At the r²SCAN level, the (001) facet of Be2LaGe2 (I4/mmm, tetragonal) (remark: on (001), C next to La, H to Ge) shows an EFS(CH4 dissociation, adjacent fragments, r²SCAN) of 0.28 eV. At the r²SCAN level, the (10-11) facet of Zr2Y (P6/mmm, hexagonal) (remark: on (10−11), next to Y and Zr) shows an EFS(CH4 dissociation, adjacent fragments, r²SCAN) of -1.49 eV.